## Ba2Zn2O2SeTe (P3m1)
DFT-r2SCAN results
average volume per atom: 24 A^3/atom

## VAgF6 (C2/m, no. 12)
DFT-PBEsol results
average volume per atom: 16 A^3/atom

## Mg3Pd6Ag2Au (C2/m)
EAM (force field) results
remark: doubtful: it relaxed to a cell whose proportions differ from the given one's by over 8%
average volume per atom: 17 A^3/atom

## CdPt5P (P4/mmm, no. 123)
PET-OMat-S (machine-learned potential) results
average volume per atom: 16 A^3/atom

## Ta2RuRh (Fm-3m)
SCAN results
average volume per atom: 16 A^3/atom

## BiLi2NaBr6 (R-3, no. 148)
r2SCAN+D3(BJ)-ATM results
average volume per atom: 28 A^3/atom

## CuZnGaSe3 (Cm)
PET-OMat-S+D3(BJ) (machine-learned potential) results
average volume per atom: 22 A^3/atom

## ordered AuCd0.5Zn1.5Al0.5Ga0.5S4 (P1, no. 1)
DFT-r2SCAN results
average volume per atom: 21 A^3/atom